Calculated properties

We ran r2SCAN on CdHg3Se4 in Cm and found that its mean distance from Cd to its 4 nearest neighbours is 2.661 Å and its mean distance from Hg to its 4 nearest neighbours is 2.677 Å. We ran HSE06 on Cd6Te5Se in Cm and found that its mean distance from Cd to its 4 nearest neighbours is 2.813 Å. When MgZn3CdTe5 in P1 is calculated with PBEsol, the mean distance from Cd to its 4 nearest neighbours is 2.802 Å. We ran r2SCAN on ZnCd2Al3Bi3Te3 in Cm and found that its mean distance from Cd to its 4 nearest neighbours is 2.854 Å and its mean distance from Zn to its 4 nearest neighbours is 2.691 Å. We ran PBEsol on PbCd3Se2Te2 in Cm and found that its mean distance from Cd to its 4 nearest neighbours is 2.746 Å. When Cd4S3Se in Cm is calculated with r2SCAN, the mean distance from Cd to its 4 nearest neighbours is 2.574 Å. When Cd2HgMgSSe3 in Pm is calculated with r2SCAN, the mean distance from Cd to its 4 nearest neighbours is 2.635 Å and the mean distance from Hg to its 4 nearest neighbours is 2.642 Å. We ran HSE06 on Sr4CdHgAs4 in Cm and found that its mean distance from Cd to its 4 nearest neighbours is 2.775 Å and its mean distance from Hg to its 4 nearest neighbours is 2.794 Å. We ran PBEsol on ZnCd3SSe2Te in P1 and found that its mean distance from Cd to its 4 nearest neighbours is 2.650 Å. When ZnCd3S2Se2 in Cm is calculated with HSE06, the mean distance from Cd to its 4 nearest neighbours is 2.594 Å and the mean distance from Zn to its 4 nearest neighbours is 2.454 Å. We ran HSE06 on Zn4CdS2Te3 in Cm and found that its mean distance from Cd to its 4 nearest neighbours is 2.638 Å and its mean distance from Zn to its 4 nearest neighbours is 2.564 Å. When Cd2Zn3S3Te2 in Cm is calculated with HSE06, the mean distance from Cd to its 4 nearest neighbours is 2.672 Å. When Cd2Ge2P3As in C2 is calculated with HSE06, the mean distance from Cd to its 4 nearest neighbours is 2.588 Å. When MgCdZnSe3 in P1 is calculated with r2SCAN, the mean distance from Cd to its 4 nearest neighbours is 2.651 Å. We ran r2SCAN on MgZnCdO3 in P1 and found that its mean distance from Cd to its 4 nearest neighbours is 2.192 Å. When CdHg3SSeTe2 in Amm2 is calculated with r2SCAN, the mean distance from Cd to its 4 nearest neighbours is 2.719 Å. We ran HSE06 on CdZnTe2 in Cm and found that its mean distance from Cd to its 4 nearest neighbours is 2.828 Å. When MgCd2HgS2Se2 in Pm is calculated with HSE06, the mean distance from Cd to its 4 nearest neighbours is 2.602 Å and the mean distance from Mg to its 4 nearest neighbours is 2.524 Å. We ran PBEsol on Mg2Zn3CdSe6 in P1 and found that its mean distance from Cd to its 4 nearest neighbours is 2.621 Å. We ran r2SCAN on Cd2Hg2SSe3 in Pm and found that its mean distance from Cd to its 4 nearest neighbours is 2.627 Å and its mean distance from Hg to its 4 nearest neighbours is 2.653 Å. We ran r2SCAN on La2CdPbO4Br2 in Amm2 and found that its mean distance from Cd to its 4 nearest neighbours is 2.227 Å.